First-principles data

1. 4H-SiC (P63mc), C on Si's site next to Cl on C's site, 4H polytype, charge +2, spin 1/2, on the hexagonal site of Si and the quasi-cubic site of C, about Cs symmetry, nucleus: Si with 4 C at 1.88 to 1.94 Å, 3.06 Å from the atom with the most spin, mean of 2 alike: DFT-HSE06 (remark: the isotropic part lacks core polarization) eigenvalue of A(²⁹Si) closest to zero -28.0 MHz, intermediate-magnitude principal value of the ²⁹Si hyperfine tensor -29.0 MHz, ²⁹Si A-tensor eigenvalue of greatest magnitude -34.0 MHz